Computed values

* LaPO4 (P6222, #180): HSE06 theoretical band gap 7.0 eV [experiment: LaPO4 (P21/c): band gap 8.7 eV]
* ZrAg2Cl6 (P-31m, #162): HSE06 theoretical band gap 3.5 eV